DFT results

Calculations on VNi2Te6 (space group C2/m) (at 6 GPa) with BEEF-vdW yield a density of states within about 0.2 eV of the Fermi level of 0.675 states/eV per atom, a spin polarisation near the Fermi level of 20.98 % and a largest spin moment on one atom of 1.515 μB.
Calculations on AsC2Hf4Se (space group P-6m2, No. 187) with DFT-LDA (remark: doubtful: it includes the strain energy of another functional's geometry) yield a formation energy of -1.2 eV per atom.
Calculations on MgMnSn (space group P4/nmm, No. 129) (spins alternating (100) planes) with GGA-PBEsol yield a computed band gap of 0.0 eV.
With GGA-PBEsol, we obtain for Ge2Hf (space group I4/mmm, No. 139) a formation energy of -0.4 eV per atom.
With r²SCAN, we obtain for CoFeNi2 (space group Pmmm, No. 47) a computed band gap of 0.0 eV.
Calculations on AsBiGa2Ge2Sr4 (space group Pm, No. 6) with r²SCAN yield a computed band gap of 0.0 eV.
Calculations on Co2Na2O6Te (space group C2/m, No. 12) with r²SCAN yield a net magnetic moment of 0.5 μB per atom.
Calculations on BRh3Ta (space group Pm-3m, No. 221) with PET-MAD-S 1.6 (machine-learned potential) yield a bulk modulus of 216 GPa.